Calculated properties

Si: the Si(001) surface with 1 P and 2 H added, and 2 Si removed, structure 0fdbfa | PBEsol | E − E_start: 0.05 eV
HfO2: monoclinic HfO2 with 3 O added, in charge state −2, structure e5166b | PBEsol | E − E_start: -0.11 eV
C: diamond with 4 H added, in charge state −1, structure e4af05 | PBEsol | E − E_start: -1.14 eV